Computed values

Task: estimate the DFT (r2SCAN) result for MgPtF6 in R-3.
Answer: ΔE_f -2.42 eV per atom

Q: What does DFT (r2SCAN) give for the Sr-Mg-Sn compound SrMgSn in No. 62?
A: The ΔE_f is -0.67 eV per atom.

Q: What does r²SCAN+rVV10 give for the scandium indium oxide Sc6In2O in No. 225?
A: The ΔE_f is -1.06 eV per atom.

Task: estimate the DFT (r2SCAN) result for the Mn-Pd-Cu compound MnPd3Cu4 in No. 123.
Answer: ΔE_f -0.17 eV per atom

Task: estimate the DFT (r2SCAN) result for the lithium calcium antimonide LiCaSb in No. 216.
Answer: ΔE_f -0.94 eV per atom

Task: estimate the r²SCAN+rVV10 result for beta-CuSe.
Answer: ΔE_f -0.17 eV per atom
Experimentally, CuSe (Cmcm) has a formation enthalpy of -36.8 kJ/mol (β, 298 K).

Task: estimate the r²SCAN+rVV10 result for the magnesium hydride MgH2 in No. 61.
Answer: ΔE_f -0.23 eV per atom
Experiment gives MgH2 (rutile, P42/mnm) a formation enthalpy of -75.3 kJ/mol, or -0.26 eV/atom.

Task: estimate the DFT (r2SCAN) result for the zinc iron oxide Zn35FeO36 in No. 156.
Answer: ΔE_f -1.62 eV per atom

Q: What does DFT (r2SCAN) give for the gallium titanium oxide Ga4TiO8 in No. 36 (no spin)?
A: The ΔE_f is -2.33 eV per atom.

Q: What does DFT (r2SCAN) give for ordered HfGe0.5Si1.5 in No. 20?
A: The ΔE_f is -0.46 eV per atom.

Q: What does DFT (r2SCAN) give for the chromium tantalum sulfide CrTa3S6 in No. 182?
A: The ΔE_f is -1.26 eV per atom.

Q: What does DFT (r2SCAN) give for alpha-Y2Si2O7?
A: The ΔE_f is -3.50 eV per atom.